Q: What does r2SCAN+rVV10 with HSE06 band edges give for RbTmO2(0001) grown on Ge(111) (remark: 4f levels left out)?
A: The valence offset (film less substrate) is -1.07 eV and the conduction offset (film less substrate) is 3.38 eV.

Task: estimate the r2SCAN+rVV10 with HSE06 band edges result for BaBiO3(10-1) grown on BiInO3(010).
Answer: valence offset (film less substrate) 0.381 eV and conduction offset (film less substrate) -2.87 eV

Task: estimate the r2SCAN+rVV10 with HSE06 band edges result for Li2S(111) grown on Ge(111).
Answer: valence offset (film less substrate) -1.35 eV and conduction offset (film less substrate) 2.31 eV

Q: What does r2SCAN+rVV10 with HSE06 band edges give for R-3m TlSbTe2(10-14) on Pmc21 AlInN2(100) [wurtzite (11-20)]?
A: The valence offset (film less substrate) is 1.68 eV and the conduction offset (film less substrate) is -0.727 eV.

Task: estimate the r2SCAN+rVV10 with HSE06 band edges result for InGaAs2(100) [zincblende (110)] grown on cubic C(110).
Answer: valence offset (film less substrate) 0.370 eV and conduction offset (film less substrate) -4.38 eV

Task: estimate the r2SCAN+rVV10 with HSE06 band edges result for Pnma SrH2(100) on Pnnm FeP2(010).
Answer: valence offset (film less substrate) -0.916 eV and conduction offset (film less substrate) 1.68 eV

Q: What does r2SCAN+rVV10 with HSE06 band edges give for ZrSe2(0001) grown on CaMg2Bi2(0001)?
A: The valence offset (film less substrate) is -0.804 eV and the conduction offset (film less substrate) is -0.529 eV.

Q: What does r2SCAN+rVV10 with HSE06 band edges give for F-43m ZnTe(111)A on Fm-3m Li2O(111), fit 2?
A: The valence offset (film less substrate) is 2.13 eV and the conduction offset (film less substrate) is -2.50 eV.

Task: estimate the r2SCAN+rVV10 with HSE06 band edges result for P42/mnm MgF2(100) on F-43m CdTe(100), fit 2.
Answer: valence offset (film less substrate) -5.98 eV and conduction offset (film less substrate) 2.36 eV

Q: What does r2SCAN+rVV10 with HSE06 band edges give for SrMg2N2(0001) grown on Ge(111), coincidence cell 2?
A: The valence offset (film less substrate) is -0.723 eV and the conduction offset (film less substrate) is 1.55 eV.

Q: What does r2SCAN+rVV10 with HSE06 band edges give for ZnSe(110) grown on BiFeO3(11-20)?
A: The valence offset (film less substrate) is 1.24 eV and the conduction offset (film less substrate) is 0.202 eV.

Task: estimate the r2SCAN+rVV10 with HSE06 band edges result for Sr2PdO3(001) grown on SrNb2O6(010).
Answer: valence offset (film less substrate) 1.91 eV and conduction offset (film less substrate) -0.574 eV

Q: What does r2SCAN+rVV10 with HSE06 band edges give for F-43m CdTe(110) on P63/mmc BaAgSb(10-12)?
A: The valence offset (film less substrate) is -0.996 eV and the conduction offset (film less substrate) is -0.0593 eV.

Task: estimate the r2SCAN+rVV10 with HSE06 band edges result for F-43m AgI(111)B on P63/mmc MoTe2(0001).
Answer: valence offset (film less substrate) -0.309 eV and conduction offset (film less substrate) 0.759 eV

Task: estimate the r2SCAN+rVV10 with HSE06 band edges result for MgPdF6(01-12) grown on FeP2(010).
Answer: valence offset (film less substrate) -2.34 eV and conduction offset (film less substrate) 0.282 eV

Q: What does r2SCAN+rVV10 with HSE06 band edges give for Fm-3m MgO(100) on P63/mmc AgCoO2(10-10)?
A: The valence offset (film less substrate) is -0.680 eV and the conduction offset (film less substrate) is 3.22 eV.